Calculated properties

[RPBE] PbMgSSe (space group R3m), at 2 GPa: calculated E_g^dir = 2.306 eV